First-principles data

- InNbO3 in R-3: r²SCAN + SOC (remark: The undoped crystal's own electrons and holes change the coefficient by 10 μV/K or more up to 10¹⁸ per cm³ at 900 K, and the second set's often at heavier doping and lower temperature too. Those values hang on the gap, and on giving electrons and holes the same relaxation time. r2SCAN usually makes a gap too narrow. HSE06 gives these bands a gap of 1.53 eV) thermopower S (undoped, a direction, 600 K) 504 uV/K, thermopower S (undoped, a direction, 900 K) 384 uV/K, c-axis Seebeck coefficient α_c (undoped, T = 600 K) 282 uV/K, c-axis Seebeck coefficient α_c (undoped, T = 900 K) 237 uV/K
- Ag3P11 in Cm: HSE06 + SOC Seebeck coefficient at zero doping and T = 900 K 153 uV/K